Q: What does r2SCAN+rVV10 give for a (0 1 0)-oriented surface of Cu2ZnSiTeSe3 (Cm)?
A: The surface energy is 0.65 J/m².